Computed values

1. GaN, nitrogen-site arsenic complexed with gallium-site iron (As_N–Fe_Ga), charge +2, spin 5/2, about Cs symmetry, nucleus: Ga with 4 N at 1.93 to 1.96 Å, 3.29 Å from the atom with the most spin, mean of 2 alike: HSE06 hybrid DFT (remark: a state with opposed spins is lower; not HSE06's ground state; the isotropic part lacks core polarization) ⁶⁹Ga isotropic hyperfine coupling 6.08 MHz, anisotropic part (A∥ − a_iso)/2 of the ⁶⁹Ga hyperfine interaction 1.18 MHz